Calculated properties

As2CaRh in P4/nmm
functional: a learned potential, on a structure that the potential relaxed and DFT didn't
volume of the MLFF-optimized structure without DFT optimization: 19.58 Å³/atom
formation energy from a machine-learning potential on its own relaxed structure without DFT relaxation: -0.811 eV per atom
energy relative to competing phases from a machine-learning potential, on a geometry optimized with the potential but not with DFT: 95 meV per atom

Sn12Ge4Si in Fd-3m
functional: r2SCAN meta-GGA
crystallographic density D_x: 4.76 g/cm3
energy relative to competing phases: 77 meV per atom
crystal binding energy relative to isolated atoms: 3.38 eV per atom

MnP-type PdGe in Pnma, (011) surface
functional: RPBE
E_ad of H using RPBE: 0.03 eV

BaCs5Pd9Se12 in Cmme
functional: r2SCAN meta-GGA
formation enthalpy: -0.90 eV per atom

Hg2K4PoSe in Amm2
functional: HSE06 hybrid DFT
theoretical E_g (direct): 0.33 eV
theoretical band gap in the presence of spin-orbit coupling: 0.00 eV

PbSnP4N8 in Pc
functional: r²SCAN+rVV10
magnetic moment per atom: 0.00 μB per atom

La3LiO12Sb2SrZn in P21
functional: HSE06 hybrid DFT
theoretical electronic band gap: 5.05 eV

BiGeTe3 in C2/m
functional: r²SCAN+rVV10
magnetic moment per atom: 0.00 μB per atom

Ga2Ta7 in I4/mmm
functional: r2SCAN meta-GGA
average volume per atom: 17.6 Å³/atom

BaCo2Ni2O8 in P2/m
functional: r²SCAN+U+rVV10
magnetic moment per atom: 0.00 μB per atom

KLaMgO6Te in R3
functional: r2SCAN meta-GGA
magnetic moment per atom: 0.00 μB per atom

RuSeTe in R-3, spin polarisation off
functional: r²SCAN+rVV10
formation enthalpy: -0.43 eV per atom

Ga2KNaO4 in P2221, Zn on the Ga site (ZnGa)
functional: r²SCAN, against HSE06's band edges
acceptor level above the VBM: 2.18 eV
trap depth of the deepest defect level, relative to the nearest band edge: 2.18 eV

Al12Ru4Sc3 in P63/mmc
functional: r2SCAN meta-GGA
largest atomic magnetic moment: 0.07 Bohr magnetons
saturation magnetization: 0.02 T
absolute value of the spin polarization at E_F: 4 %

La3BiO2 in I4/mmm
functional: r2SCAN meta-GGA
magnetic moment per atom: 0.00 μB per atom

O12P3V2 in R-3
functional: r²SCAN+U
formation enthalpy: -2.41 eV per atom

GeSi5N8 in Pm
functional: r2SCAN meta-GGA
formation enthalpy: -1.08 eV per atom

HN16Ta8Y8 in P-6m2, spin polarisation off
functional: r2SCAN meta-GGA
average volume per atom: 11.8 Å³/atom

Ag7Bi8CsF32(110) in P4/mmm
functional: r2SCAN meta-GGA
surface energy γ: 0.43 J/m^2

GaO(001) in Pbca
functional: band alignment in G0W0 (on r²SCAN's bands)
remark: about 0.5 eV more on a face of like energy
quasiparticle ionisation energy (IE) from G_0W_0: 7.15 eV
electron affinity χ of the lowest-energy surface from G_0W_0: 3.54 eV

Ba2MnPt2 in P-3m1
functional: r²SCAN+rVV10
saturation magnetization: 0.00 T
absolute value of the spin polarization at E_F: 0.00 %
energy by which FM order is favored over the best competing order: -162 meV per magnetic atom

F2Mg3N2O2Se6Y6(1-22) in P-1
functional: r2SCAN meta-GGA
remark: on (1−22), with the saddle 0.91 eV below the gas
r²SCAN barrier height E_b for dissociative chemisorption of gaseous H2O: 0.00 eV

OTi2W in P4/nmm
functional: r2SCAN meta-GGA
largest atomic magnetic moment: 0.71 Bohr magnetons
saturation magnetization: 0.00 T
absolute value of the spin polarization at E_F: 0.00 %
energy by which FM order is favored over the best competing order: -39 meV per magnetic atom

O2Zn in Pnnm
functional: r2SCAN meta-GGA
modulus of rigidity (G): 66 GPa
Young's modulus E: 175 GPa

CoHNi7Si16 in I4mm, spin polarisation off
functional: r2SCAN meta-GGA
formation enthalpy: -0.30 eV per atom

Ba2CeLaN6Ti2 in P21
functional: r2SCAN meta-GGA
bulk modulus B_0: 91 GPa

KNbTe2 in Cm
functional: r²SCAN+rVV10
bulk modulus B_0: 44 GPa

Mo12O47SeTiZr5 in P1
functional: r²SCAN+rVV10
average volume per atom: 15.5 Å³/atom

Mg2TlSn2As5 in C222
functional: r²SCAN+rVV10
crystallographic density D_x: 5.16 g/cm3
energy relative to competing phases: 31 meV per atom
crystal binding energy relative to isolated atoms: 3.12 eV per atom

Mg2CuIn8 in P4/mmm
functional: r2SCAN meta-GGA
average volume per atom: 23.4 Å³/atom

Mo2NbRbSe6 in P-62m
functional: r²SCAN+rVV10
modulus of rigidity (G): 22 GPa
Young's modulus E: 56 GPa

Mg26O25 in Pmmm
functional: r2SCAN meta-GGA
average volume per atom: 11.1 Å³/atom